interstitial O in amorphous InGaZnO4 of low density (4.75 g/cm³), charge -1, with O bonded to Zn at 2.04 Å, In at 2.10 Å, In at 2.21 Å | r2SCAN (remark: a learned potential made the glass) | Bader charge of that O: -1.28 e